DFT results

Task: estimate the r²SCAN result for zinc at the aluminum position (site 1 of 2) in ZrHf2Al4C6 (space group R-3m) (1 in 16).
Answer: lattice parameter a 3.324 Å, c 49.03 Å, average distance from the dopant site to its 4 nearest neighbors 2.141 Å and atomic volume change ΔΩ/Ω_0 0.270 %